With optB88-vdW//rev-vdW-DF2, we obtain for the reaction CH3CH* → CH3* + CH* on Si-terminated IrSi(011) (axes b < a < c) (remark: not checked against measurements) a ΔE of reaction with adsorbates at infinite separation of 0.33 eV.
Calculations on the reaction CH2CHCHC* → CHCHCHC* + H* on Al-terminated γ-TiAl(110) with rev-vdW-DF2 (remark: not checked against measurements) yield a ΔE of reaction with adsorbates at infinite separation of -0.75 eV.
Calculations on the reaction [C6H6N]* + MoOF4 → F* + [C6H6N]MoOF3 at a full inhibitor layer of aniline (bound by aniline + OH* → C6H6N* + H2O; 4.5 per nm²) on a-Al₂O₃ with a surface OH coverage of 7.2 per nm² (lateral cell area: 1.11 nm²) with rev-vdW-DF2//r2SCAN+rVV10 (remark: not checked against measurements; in the adsorbed product the ligand only bridges to the surface; one patch of a glass that a learned potential made; the slab has a lower form) yield an E(adsorbed products) − E(separated reactants) of -0.17 eV.
With optB88-vdW//rev-vdW-DF2, we obtain for the reaction SiH3SiH2SiH2* → SiH3SiH2* + SiH2* on Si-terminated Mo3Si(110) (remark: not checked against measurements; an adsorbate has partly split) a ΔE of reaction with adsorbates at infinite separation of -0.83 eV.
Calculations on the reaction Si-O + H2S → Si-SH + H-O of one molecule with one Si-O bond in amorphous SiO2 (mean over 3 typical bonds) with r2SCAN on r2SCAN+rVV10 geometries (remark: the same calculation in r2SCAN+rVV10 missed its lab check on reaction energies; a learned potential made the glass) yield an energy of the product minus that of the free molecule plus the empty glass of 1.79 eV.
With RPBE//rev-vdW-DF2, we obtain for RuCl₄* + Si(CH₃)₃* → RuCl₃* + SiCl(CH₃)₃* on Ru(0001) (remark: this method puts whole depositions too far uphill) a ΔE of reaction with adsorbates at infinite separation of 0.41 eV.
With rev-vdW-DF2, we obtain for SiN* → N* + Si* on Al-terminated Al₃Ti(110) (remark: not checked against measurements) a ΔE of reaction with adsorbates at infinite separation of 0.03 eV.
Calculations on the surface step MoO(acac)* → MoO* + acac* on the Mo(110) surface (acac: acetylacetonate) with r2SCAN+rVV10//rev-vdW-DF2 (remark: this method puts whole depositions too far uphill) yield a ΔE of reaction with adsorbates at infinite separation of 0.58 eV.
With rev-vdW-DF2, we obtain for the reaction Al(CH3)3Cl* → Al(CH3)3* + Cl* on Al/Co-terminated CoAl(110) (remark: this method puts whole depositions too far uphill) a ΔE of reaction with adsorbates at infinite separation of -0.69 eV.
Calculations on the reaction Si-H + H2O → Si-OH + H2 of one molecule with one Si-H bond in hydrogenated amorphous silicon carbonitride (SiCN:H) with 39% H (modelled as Si36N22C28H54) (lowest found in a search over such bonds) with rev-vdW-DF2 on r2SCAN+rVV10 geometries (remark: the same calculation in r2SCAN+rVV10 missed its lab check on reaction energies; the glass is a bond-switching model) yield an energy of reaction (referenced to the free gas and pristine glass, with the byproduct desorbed to the gas phase, negative when favorable) of -1.19 eV.
Calculations on the reaction Mo(NH3)Cl5* → MoCl5* + NH3* on Mo/N-terminated β-Mo2N(001) with rev-vdW-DF2 (remark: this method puts whole depositions too far uphill; the program warned about an electronic state) yield a ΔE of reaction with adsorbates at infinite separation of -2.00 eV.
With optB88-vdW//r2SCAN+rVV10, we obtain for the reaction Ru(tmm)(CO)3 → Ru(tmm)(CO)2* + CO (Ru(tmm)(CO)3 = tricarbonyl(trimethylenemethane)ruthenium) at a full inhibitor layer of 3-hexyne (bound by hexyne + H* → C6H11*; 2.7 per nm²), less one molecule per cell, on a-TiO₂ with a surface OH coverage of 4.1 per nm² (lateral cell area: 1.46 nm²) (remark: not checked against measurements; one patch of a glass that a learned potential made) an E(adsorbed products) − E(separated reactants) of 0.44 eV.